PbHfO2S (space group P4/mmm), at 12 GPa; DFT (LDA); volumetric strain -7.262 %
RuMo4 (space group I4/mmm, #139), 1.5 GPa; DFT-PBE; volumetric strain -0.576 %
ZrWSiN (space group R3m, #160), 5 GPa; DFT (LDA); volumetric strain -2.216 %
SrZnOsO4 (space group I4mm, #107), 3 GPa; DFT-PBEsol; volumetric strain -1.929 %
LaPd2Ge2 (space group I4/mmm), at 4 GPa; DFT-PBE; volumetric strain -3.501 %
TaMoN2 (space group P-6m2, #187), 2 GPa; DFT-PBE; volumetric strain -0.592 %
GeSi6C7 (space group R3m, #160), 4.5 GPa; rev-vdW-DF2; volumetric strain -3.911 %
TiCu (space group P-6m2, #187), 7.5 GPa; DFT-PBEsol; volumetric strain -5.326 %
PbHgSeTe (space group R3m, #160), 0.5 GPa; DFT (r2SCAN); volumetric strain -3.923 %
D022 VNi3, 6 GPa; DFT-PBEsol; volumetric strain -2.330 %
Ru2CoPdSi8 (space group R3m, #160), 3 GPa; DFT-PBEsol; volumetric strain -1.672 %
HfSnSe4 (space group P-4m2, #115), 2 GPa; DFT-PBEsol; volumetric strain -2.824 %
La2MoN2O2 (space group P-6m2), at 10 GPa; DFT-PBE; volumetric strain -5.866 %
B6N5P (space group P-6m2, #187), 8 GPa; r²SCAN+D3(BJ); volumetric strain -12.92 %
LaYAl2O6 (space group P4/mmm, #123), 3 GPa; DFT (r2SCAN); volumetric strain -1.328 %
InTaO2 (space group R-3m, #166), 15 GPa; DFT-PBEsol; volumetric strain -18.28 %